K2SeSnTe (P21/m); DFT (PBEsol); formation energy from the elements: -0.82 eV/atom
BGa2N2P (Imm2), -1% [001] uniaxial strain; N12; V/N: 11.3 Å³/atom
Mn5SSe3Te (R3m), with the lattice vectors of Zn5SSe3Te; r2SCAN+rVV10; density of states within about 0.2 eV of the Fermi energy: 0.228 states/eV per atom; electron spin polarization in an energy window around E_F: -57.95 %; maximum spin magnetic moment on a single atom: 4.446 μB
NaYO2 (P63/mmc), +2% uniaxial strain along [11-20], other dimensions held; r2SCAN meta-GGA (remark: without LO-TO splitting); ω_max(Γ): 523 cm⁻¹
MnGaGe (P4/nmm), +1.5% shear strain between [110] and [001]; r2SCAN meta-GGA; nearest-neighbor distance averaged over all atoms: 2.523 angstrom; d_min(Mn–first shell): 2.597 angstrom; longest Mn–neighbour distance in the first coordination sphere: 2.839 angstrom
Ca3YLu2Co6 (Cmmm); BEEF-vdW (remark: doubtful: it includes the strain energy of another functional's geometry); formation energy from the elements: 0.12 eV/atom
Al6Nb2Ni3Rh (I4mm), pressure: 10 GPa; SG4; density of states within about 0.4 eV of the Fermi energy: 0.455 states/eV per atom
FeO4V (F222); PET-OMat-S (machine-learned potential); max. Γ phonon freq. (computed cell): 791.4 cm⁻¹